First-principles data

We ran HSE06 on ordered Al0.5Ga0.5N (space group R3m) (-1.6% biaxial strain in the (0001) plane) and found that its theoretical Eg^dir is 4.007 eV. When K5AuO2S (space group P4/mmm) is calculated with MACE-MPA-0+D3(BJ) (machine-learned potential), the C44 is 5.14 GPa, the Poisson's ratio (Hill) is 0.325, the polycrystalline P-wave velocity is 3.688 km/s, the S-wave velocity of the polycrystalline material is 1.878 km/s and the elastic-constant Debye temperature TD is 208.7 K.